Ni-site Zr in amorphous Ni55W45, mean of the per-site values / RPBE on r2SCAN geometries (remark: not checked against measurements; a learned potential made the glass; only 1 site gave a value; sites were chosen for an easy hop of the host's atom) / binding energy to a neighbouring Ni vacancy (positive if they attract) -0.60 eV